crystal, space group, method, result
L21 Co2FeGa, -, DFT (PBEsol), EPC constant λ for minority-spin electrons 0.039; transport EPC parameter in the minority spin channel 0.039
Sc3MgZn4, I4/mmm, DFT (r2SCAN), EPC constant λ 0.27; proportion of the total e-ph coupling strength λ carried by the three lowest-lying branches 26 %; superconducting T_c 0.00 K; T_c^aniso 0.00 K; renormalized Sommerfeld coefficient γ_0(1 + λ_ep) 9.4 mJ/(K² mol of formula units); D(E_F) including both spins 0.39 per eV per atom
Pt2CuIn, P4/mmm, PBEsol + spin-orbit coupling, EPC constant λ 0.15; proportion of the total e-ph coupling strength λ carried by the three lowest-lying branches 48 %; superconducting T_c 0.00 K; T_c^aniso 0.00 K; renormalized Sommerfeld coefficient γ_0(1 + λ_ep) 2.9 mJ/(K² mol of formula units); D(E_F) including both spins 0.27 per eV per atom
Hf2C, Fd-3m, PBEsol + spin-orbit coupling, EPC constant λ 0.16; proportion of the total e-ph coupling strength λ carried by the three lowest-lying branches 16 %; superconducting T_c 0.00 K; T_c^aniso 0.00 K; renormalized Sommerfeld coefficient γ_0(1 + λ_ep) 2.6 mJ/(K² mol of formula units); D(E_F) including both spins 0.32 per eV per atom
Li8Pb3, R-3m, PBEsol + spin-orbit coupling, EPC constant λ 0.34; proportion of the total e-ph coupling strength λ carried by the three lowest-lying branches 25 %; superconducting T_c 0.00 K; T_c^aniso 0.00 K; renormalized Sommerfeld coefficient γ_0(1 + λ_ep) 7.3 mJ/(K² mol of formula units); D(E_F) including both spins 0.21 per eV per atom
CuBe2, Fd-3m, DFT (r2SCAN), EPC constant λ 0.17; proportion of the total e-ph coupling strength λ carried by the three lowest-lying branches 19 %; superconducting T_c 0.00 K; T_c^aniso 0.00 K; renormalized Sommerfeld coefficient γ_0(1 + λ_ep) 1.2 mJ/(K² mol of formula units); D(E_F) including both spins 0.14 per eV per atom
YPdAuSi2, I-4m2, DFT (r2SCAN), EPC constant λ 0.34; proportion of the total e-ph coupling strength λ carried by the three lowest-lying branches 25 %; superconducting T_c 0.00 K; T_c^aniso 0.00 K; renormalized Sommerfeld coefficient γ_0(1 + λ_ep) 4.7 mJ/(K² mol of formula units); D(E_F) including both spins 0.30 per eV per atom
PtSi2, Pnnm, PBEsol + spin-orbit coupling, EPC constant λ 0.38; proportion of the total e-ph coupling strength λ carried by the three lowest-lying branches 32 %; superconducting T_c 0.22 K; T_c^aniso 0.31 K; McMillan T_c 0.27 K; Allen–Dynes T_c 0.28 K
Sc2PdAl8, P4/mmm, DFT (r2SCAN), EPC constant λ 0.25; proportion of the total e-ph coupling strength λ carried by the three lowest-lying branches 12 %; superconducting T_c 0.00 K; T_c^aniso 0.00 K; renormalized Sommerfeld coefficient γ_0(1 + λ_ep) 9.4 mJ/(K² mol of formula units); D(E_F) including both spins 0.29 per eV per atom
WPt2, Immm, PBEsol + spin-orbit coupling, EPC constant λ 0.43; proportion of the total e-ph coupling strength λ carried by the three lowest-lying branches 42 %; superconducting T_c 0.48 K; T_c^aniso 0.79 K; McMillan T_c 0.54 K; Allen–Dynes T_c 0.54 K
CsCl-type IrGa, -, PBEsol + spin-orbit coupling, EPC constant λ 0.22; proportion of the total e-ph coupling strength λ carried by the three lowest-lying branches 90 %; superconducting T_c 0.00 K; T_c^aniso 0.00 K; renormalized Sommerfeld coefficient γ_0(1 + λ_ep) 1.4 mJ/(K² mol of formula units); D(E_F) including both spins 0.25 per eV per atom
Sr2Pd3CuGe4, P-4m2, DFT (r2SCAN), EPC constant λ 0.68; proportion of the total e-ph coupling strength λ carried by the three lowest-lying branches 33 %; superconducting T_c 2.4 K; T_c^aniso 2.5 K; McMillan T_c 2.8 K; Allen–Dynes T_c 2.8 K
DyMgSn, I4/mmm, DFT (r2SCAN), EPC constant λ 0.21; proportion of the total e-ph coupling strength λ carried by the three lowest-lying branches 19 %; SC transition temperature with 4f magnetism ignored 0.00 K; SC transition temperature including gap anisotropy in the absence of 4f moments 0.00 K; renormalized Sommerfeld coefficient γ_0(1 + λ_ep) 3.0 mJ/(K² mol of formula units); D(E_F) including both spins 0.35 per eV per atom
La2Rh2Ga, Cmce, DFT (r2SCAN), EPC constant λ 1.48; proportion of the total e-ph coupling strength λ carried by the three lowest-lying branches 40 %; superconducting T_c 8.4 K; T_c^aniso 8.7 K; McMillan T_c 7.9 K; Allen–Dynes T_c 8.8 K
SrLaAgSi3, Fmmm, DFT (r2SCAN), EPC constant λ 0.57; proportion of the total e-ph coupling strength λ carried by the three lowest-lying branches 6 %; superconducting T_c 2.3 K; T_c^aniso 2.9 K; McMillan T_c 2.6 K; Allen–Dynes T_c 2.6 K
Ta2Nb3Mo2, R-3m, DFT (r2SCAN), EPC constant λ 0.66; proportion of the total e-ph coupling strength λ carried by the three lowest-lying branches 28 %; superconducting T_c 3.8 K; T_c^aniso 4.1 K; McMillan T_c 4.2 K; Allen–Dynes T_c 4.3 K
TaRu3, I4/mmm, DFT (r2SCAN), EPC constant λ 0.74; proportion of the total e-ph coupling strength λ carried by the three lowest-lying branches 17 %; superconducting T_c 5.7 K; T_c^aniso 6.2 K; McMillan T_c 6.0 K; Allen–Dynes T_c 6.2 K
Y3Ag2Al7, R-3m, DFT (r2SCAN), EPC constant λ 0.24; proportion of the total e-ph coupling strength λ carried by the three lowest-lying branches 13 %; superconducting T_c 0.00 K; T_c^aniso 0.00 K; renormalized Sommerfeld coefficient γ_0(1 + λ_ep) 12 mJ/(K² mol of formula units); D(E_F) including both spins 0.35 per eV per atom
MgPt5As, P4/mmm, PBEsol + spin-orbit coupling, EPC constant λ 0.24; proportion of the total e-ph coupling strength λ carried by the three lowest-lying branches 30 %; superconducting T_c 0.00 K; T_c^aniso 0.00 K; renormalized Sommerfeld coefficient γ_0(1 + λ_ep) 9.5 mJ/(K² mol of formula units); D(E_F) including both spins 0.46 per eV per atom
La5Sb3Br, P63/mcm, PBEsol + spin-orbit coupling, EPC constant λ 0.26; proportion of the total e-ph coupling strength λ carried by the three lowest-lying branches 6 %; superconducting T_c 0.00 K; T_c^aniso 0.00 K; renormalized Sommerfeld coefficient γ_0(1 + λ_ep) 15 mJ/(K² mol of formula units); D(E_F) including both spins 0.55 per eV per atom
Sc3Sb2Te, Immm, PBEsol + spin-orbit coupling, EPC constant λ 0.21; proportion of the total e-ph coupling strength λ carried by the three lowest-lying branches 18 %; superconducting T_c 0.00 K; T_c^aniso 0.00 K; renormalized Sommerfeld coefficient γ_0(1 + λ_ep) 6.3 mJ/(K² mol of formula units); D(E_F) including both spins 0.37 per eV per atom
PdPtAuIn, Pmmm, PBEsol + spin-orbit coupling, EPC constant λ 0.12; proportion of the total e-ph coupling strength λ carried by the three lowest-lying branches 40 %; superconducting T_c 0.00 K; T_c^aniso 0.00 K; renormalized Sommerfeld coefficient γ_0(1 + λ_ep) 1.8 mJ/(K² mol of formula units); D(E_F) including both spins 0.17 per eV per atom
Pd2AgBi, Fm-3m, DFT (r2SCAN), EPC constant λ 0.60; proportion of the total e-ph coupling strength λ carried by the three lowest-lying branches 68 %; superconducting T_c 0.84 K; T_c^aniso 0.90 K; McMillan T_c 1.0 K; Allen–Dynes T_c 1.0 K
Cu7Ag, Pmmm, DFT (r2SCAN), EPC constant λ 0.13; proportion of the total e-ph coupling strength λ carried by the three lowest-lying branches 20 %; superconducting T_c 0.00 K; T_c^aniso 0.00 K; renormalized Sommerfeld coefficient γ_0(1 + λ_ep) 6.1 mJ/(K² mol of formula units); D(E_F) including both spins 0.28 per eV per atom